First-principles data

Nb₃TeBr₄Cl₃ in P3m1
functional: r²SCAN+rVV10
formation energy: -1.28 eV per atom

Sr(OCN)₂ in Fdd2
functional: DFT (r2SCAN)
volume: 14.5 Å^3/atom

Sr₂MnCrO₆ (strontium manganese chromium oxide) in Cmc2₁
functional: r²SCAN+U
formation energy: -2.58 eV per atom

La₂Ti₂SiO₉ in C2/m
functional: DFT (r2SCAN)
high-frequency dielectric constant ε_∞ (r2SCAN): 4.54

CsRbTl2I6 in Fm-3m
functional: r²SCAN+rVV10
volume: 46.0 Å^3/atom

Hf2BeAl3 in P63/mmc
functional: DFT (r2SCAN)
formation energy: -0.42 eV per atom

NaMnP (sodium manganese phosphide) in P4/nmm
functional: hybrid DFT (HSE06)
calculated smallest direct band-gap energy E_g,dir: 2.11 eV

K₂LiRhCl₆ (potassium lithium rhodium chloride) in Fm3̄m
functional: r²SCAN+rVV10
formation energy: -1.71 eV per atom

ZrOsB (zirconium osmium boride) in Pmma
functional: DFT (r2SCAN)
volume: 13.4 Å^3/atom

CsSnIO₆ in P312
functional: r²SCAN+rVV10
mass per unit volume: 4.84 g cm⁻³
E_compound − E_competing phases: 58 meV/atom
cohesion energy: 3.74 eV per atom

RbCu₂As₄ (rubidium copper arsenide) in Fddd
functional: r²SCAN+rVV10
net magnetic moment μ: 0.00 Bohr magnetons per atom

CaBe₂F₆ (calcium beryllium fluoride) in P2
functional: hybrid DFT (HSE06)
formation energy: -3.58 eV per atom